First-principles data

r²SCAN predicts that a Ga atom (bonded to 4 O; 3.80 Å from the defect) at an O vacancy (charge 0; the missing O was bonded to 2 Ga and 1 Zn; nearest metals Zn at 1.5 Å, Ga at 1.5 Å, Ga at 2.6 Å, In at 3.3 Å and In at 3.8 Å) in amorphous InGaZnO4 of low density (5.24 g/cm³) (remark: not checked against measurements; a learned potential made the glass; includes a lasting rearrangement of the glass; with the core hole its sign may differ) has an initial-state Ga 1s core-level binding energy shift relative to the Ga average in the defect-free film of -0.16 eV and an initial-state gallium 1s core-electron binding energy minus that of the same atom without the defect of -0.42 eV.